{"formula": "TiCu2", "sg": "P6_3/mmc, No. 194", "xc": "DFT-PBEsol", "elastic constant C13 [GPa]": 106.2, "elastic constant C33 [GPa]": 239.9, "elastic constant C44 [GPa]": 57.56, "largest spin moment on one atom [μB]": 0.960, "Poisson's ratio (Hill average)": 0.325, "longitudinal speed of sound in a polycrystal [km/s]": 5.564}